Task: estimate the DFT-r2SCAN result for Pd2CuGe4 (R-3m).
Answer: width of the photon-energy range with hyperbolic dispersion 0.00 eV and mean imaginary dielectric constant ε₂ due to interband transitions at wavelengths of 800 to 2500 nm 48

Q: What does DFT-r2SCAN give for YCu4Ge2 (yttrium copper germanide) (No. 136)?
A: The reflectance at 450 nm is 48 %, the reflectance at 550 nm is 52 %, the reflectance at 633 nm is 51 % and the reflectance at 650 nm is 52 %.

Task: estimate the r2SCAN+rVV10 shifted to the HSE06 gap result for Ba3Ag2Te4 (barium silver telluride) (No. 12).
Answer: long-wavelength refractive index 2.64, optical permittivity ε_opt 7.00, refractive index at 589 nm 2.98, long-wavelength birefringence 0.084, optical anisotropy Δn (589 nm) 0.144 and direct optical absorption onset E_onset at 1 μm⁻¹ 2.40 eV

Q: What does DFT-r2SCAN give for Ti3CAsN (P-3m1)?
A: The bulk resistivity times mean free path along the axis where the product is largest is 33.2 ×10⁻¹⁶ Ω m².

Q: What does DFT-r2SCAN give for Sc2RhCu (Fm-3m)?
A: The average QTAIM atomic volume of Sc is 10.8 Å3, the average QTAIM atomic volume of Rh is 26.2 Å3 and the average QTAIM atomic volume of Cu is 19.3 Å3.

Q: What does DFT-r2SCAN give for Nb10Ge6N (No. 162)?
A: The volume per atom is 15.9 A^3/atom.

Task: estimate the DFT-r2SCAN result for intermetallic La2Rh4In3 (No. 64).
Answer: electric field gradient Vzz at La -4.99 ×10²¹ V/m², quadrupole asymmetry parameter for lanthanum 0.67, abs(CQ) for La 24.9 MHz and highest NQR transition frequency for La 5.08 MHz

As measured, Sr2SiO4 (orthorhombic, Pnma) has a density of 4.5 g/cm³ (298 K).
Task: estimate the DFT-r2SCAN result for β-Sr2SiO4 (P21/c).
Answer: shear modulus G 49.8 GPa, Young's modulus (Y) 126 GPa, Poisson coefficient 0.27, calculated density 4.54 g/cm³, bulk modulus −V(∂P/∂V) 91.0 GPa and universal anisotropy factor AU 0.28

Task: estimate the r2SCAN+rVV10 shifted to the HSE06 gap result for C14H14S2 (No. 4).
Answer: long-wavelength refractive index 1.83, optical permittivity ε_opt 3.34, refractive index at 589 nm 1.88, long-wavelength birefringence 0.073, optical anisotropy Δn (589 nm) 0.084 and νd 22

Q: What does DFT-r2SCAN give for Ag8Se2S (No. 8)?
A: The energy separation between the two highest valence bands is 0.56 eV.

Q: What does DFT-r2SCAN give for intermetallic V5W4Al (No. 123)?
A: The unscreened plasma energy of the conduction electrons is 3.83 eV, the minimum Drude plasma frequency over polarization directions is 1.79 eV, the lowest plasmon energy is 23.23 eV, the localized surface plasmon resonance quality factor −ε1/ε2 at 633 nm is 0.10, the solar absorptance at zero transmittance is 37 % and the VLT (10 nm film) is 19 %.

Task: estimate the r2SCAN+rVV10 result for La4Se2Cl3 (P-3m1).
Answer: volume per atom 28.0 A^3/atom